Calculated properties

According to HSE06 (relaxed in HSE06), V_O in amorphous In-Zn-O (In:Zn = 2:1 at. ratio) (168-atom model no. 4) (remark: a learned potential made the glass; not checked against measurements; the RPA puts such levels lower in energy) has a (+2/0) charge transition level below the conduction band minimum, between the most stable site of each charge state of -0.63 eV.

At the RPBE//rev-vdW-DF2 level, CH2CH* → C2H2* + H* on the Al-terminated Al3Ti(110) surface shows an ETS − EIS, with the adsorbed reactant as initial state of 0.76 eV.